compound & space group & case & method & remark & result \\
\hline
VW3S7Te & P3m1 & - & rVV10 & - & E_form -0.8 eV/atom \\
Hf4SnC2As & P-6m2 & - & DFT (PBEsol) & - & D(E) averaged from about 0.2 eV below to about 0.2 eV above E_F 0.256 states/eV per atom \\
Ga₅Mn₂ & P4/mbm, No. 127 & biaxial ε_∥ = +3.6%, (110) plane & DFT (PBEsol) & doubtful & E(ε) − E(0) 27.34 meV per atom \\
Nb6MnMg & Pm-3 & -2.4% uniaxial strain along [111] & OFR2 & - & computed bandgap energy 0.0 eV \\
Al₂B₂N₃As & R3m, No. 160 & - & PET-OMAD-S (machine-learned potential) & - & E_form -0.7 eV/atom \\
Al₉NbTi₂ & C2/m, No. 12 & biaxial ε_∥ = +1%, (001) plane & DFT (r2SCAN) & - & cell volume per atom 16 Å³ per atom \\
Cu₃TaTi₃ & R3m, No. 160 & - & DFT (PBEsol) & - & cell volume per atom 15 Å³ per atom \\
PdS₂Br₆ & P1̄, No. 2 & at 4 GPa & hybrid DFT (HSE06) & - & computed direct band gap 1.863 eV \\
SnTi₃O₈ & P2, No. 3 & +1.5% strain along [100], no Poisson relaxation & PET-OMat-S (machine-learned potential) & - & E(ε) − E(0) 2.059 meV per atom; uniaxial stress (tension positive) 4.009 GPa \\
Ti2SnS3Se3 & P3m1 & on the lattice of Hf2SnS3Se3 & HSE12s & - & computed bandgap energy 0.7 eV \\
anti-K2NiF4-type Bi₂Ca₄O & - & uniaxial strain ∥ [100]: +1% & WC & - & cell volume per atom 26 Å³ per atom \\
CrSiO₃ & Pmma, No. 51 & parallel (FM) spin order & rev-vdW-DF2 & - & a-axis length 9.242 Å; unit-cell parameter b 2.903 Å; lattice constant c 4.572 Å; crystal density 3.468 g/cc; average nearest-neighbor distance 1.712 Å \\